First-principles data

According to DFT-r2SCAN, the (010) surface of Ti4N (Cmmm) has a surface energy of 2.21 J/m².

At the DFT-r2SCAN level, a (210)-oriented Ti6ON2 surface (P42/mnm) shows a surface energy of 2.25 J/m².

According to r2SCAN+rVV10, a (001)-oriented PbTe3 surface (P21/m) has a surface energy of 0.24 J/m².

According to r2SCAN+rVV10, a (103)-oriented CaGa2SnAs4 surface (I-42m) has a surface energy of 0.61 J/m².

According to DFT-r2SCAN, a (110)-oriented Cu2ZnSnTe2Se2 surface (P1) (remark: may be polar) has a surface energy of 0.39 J/m².

According to DFT-r2SCAN, the (112) surface of Th2Ge (I4/mcm) has a surface energy of 1.34 J/m².

At the DFT-r2SCAN level, the (103) surface of Sr2GaTaO6 (I4/m) shows a surface energy of 1.39 J/m².

According to DFT-r2SCAN, a (103)-oriented GeTe2 surface (I-42d) has a surface energy of 0.28 J/m².

According to r2SCAN+rVV10, the (101) surface of Al2CTe (I-42d) (remark: may be polar) has a surface energy of 1.35 J/m².

According to r2SCAN+rVV10, a (0001)-oriented Sn2S3 surface (P-3m1) has a surface energy of 0.16 J/m².

According to DFT-r2SCAN, a (0001)-oriented MnSb2O6 surface (P-31m) has a surface energy of 0.68 J/m².

According to DFT-r2SCAN, the (11-21) surface of HfRu6P4 (P-6m2) has a surface energy of 2.13 J/m².

According to DFT-r2SCAN, a (110)-oriented Sc3BO6 surface (Pnma) has a surface energy of 1.44 J/m².

At the DFT-r2SCAN level, a (02-21)-oriented Er2Fe3Al surface (R-3m) shows a surface energy of 1.63 J/m².

According to DFT-r2SCAN, a (221)-oriented Mg7Pd2Ga2 surface (C2/m) has a surface energy of 0.91 J/m².

At the r2SCAN+rVV10 level, the (011) surface of MgCrO4 (Cmcm) (no spin) shows a surface energy of 0.70 J/m².

At the DFT-r2SCAN level, a (001)-oriented La2CoSb4 surface (P-4m2) shows a surface energy of 0.78 J/m².

According to r2SCAN+rVV10, a (010)-oriented HoGa surface (Cmcm) has a surface energy of 1.06 J/m².

At the DFT-r2SCAN level, a (010)-oriented Hg2CdS3 surface (Imm2) shows a surface energy of 0.25 J/m².

At the DFT-r2SCAN level, a (01-15)-oriented In3Te2 surface (R-3m) shows a surface energy of 0.12 J/m².

At the DFT-r2SCAN level, a (114)-oriented NbIr2 surface (I41/amd) shows a surface energy of 2.69 J/m².

At the DFT-r2SCAN level, a (20-1)-oriented Pt2Se3 surface (C2/m) shows a surface energy of 0.18 J/m².

At the r2SCAN+rVV10 level, the (10-1) surface of Ba2W3O10 (C2/m) shows a surface energy of 1.03 J/m².

At the r2SCAN+rVV10 level, a (100)-oriented cubic InP surface (F-43m) shows a surface energy of 1.09 J/m². In the lab, InP (F-43m) shows a surface energy of 0.86 J/m² (single crystal, (110) face, indentation bend fracture).